crystal, method, remark, average barrier height [eV], minimum rumpling of a nitride plane [angstrom], electron gas depth [angstrom]
"Zr on nitride planes Al·Al·Al·Al·Al·Al·Ga·Al·Al·Al·Al on GaN at −2.4% strain, In in channel plane 2", LDA, planes in order from the GaN, 1.58, 0.58, 3.44